Simulation summary

Formula  Symmetry  System  Method  Result  measured
Pb6Te5  #12  without spin polarization  r2SCAN+rVV10  density ρ 8.16 g cm⁻³; atomisation energy per atom 3.15 eV per atom; N(E_F) 0.133 per eV per atom  -
NaLi6Cu6  Immm  -  r2SCAN+rVV10  density ρ 3.95 g cm⁻³; ΔE vs. competing phases 42 meV/atom; atomisation energy per atom 2.71 eV per atom; N(E_F) 0.30 per eV per atom  -
Li3ScAs2  P-3m1  -  DFT (r2SCAN)  density ρ 3.73 g cm⁻³; ΔE vs. competing phases 26 meV/atom; atomisation energy per atom 3.47 eV per atom; N(E_F) 0.01 per eV per atom  -
InSb4Te7  P-3m1  -  r2SCAN+rVV10  density ρ 6.43 g cm⁻³; ΔE vs. competing phases 19 meV/atom; atomisation energy per atom 2.78 eV per atom; N(E_F) 0.26 per eV per atom  -
TiTaSe  #129  -  vdW-DF-cx  density ρ 9.51 g cm⁻³; ΔE vs. competing phases 42 meV/atom; N(E_F) 0.58 per eV per atom  -
BaTeS3  #62  -  r2SCAN+rVV10  density ρ 4.25 g cm⁻³; ΔE vs. competing phases -32 meV/atom; atomisation energy per atom 3.86 eV per atom  -
PbZr2O2  #139  -  hybrid DFT (HSE06)  density ρ 8.68 g cm⁻³; ΔE vs. competing phases 140 meV/atom  -
HfNbFe4  F-43m  -  DFT (r2SCAN)  density ρ 9.74 g cm⁻³; ΔE vs. competing phases 16 meV/atom; atomisation energy per atom 5.37 eV per atom; N(E_F) 0.72 per eV per atom  -
Ag3SnTe4  #121  -  r2SCAN+rVV10  density ρ 6.16 g cm⁻³; ΔE vs. competing phases 45 meV/atom; atomisation energy per atom 2.96 eV per atom; N(E_F) 0.52 per eV per atom  -
AgZn2InS4  I-42m  -  r2SCAN+rVV10  density ρ 4.62 g cm⁻³; ΔE vs. competing phases 17 meV/atom; atomisation energy per atom 3.43 eV per atom  -
NaC10NF14  #2  -  DFT (r2SCAN)  density ρ 2.24 g cm⁻³; ΔE vs. competing phases 274 meV/atom; atomisation energy per atom 4.84 eV per atom  -
LiBi  #225  -  r2SCAN+rVV10  density ρ 7.65 g cm⁻³; ΔE vs. competing phases 356 meV/atom; atomisation energy per atom 2.15 eV per atom; N(E_F) 0.61 per eV per atom  LiBi (tetragonal, P4/mmm): density 7.43 g/cm³ (X-ray)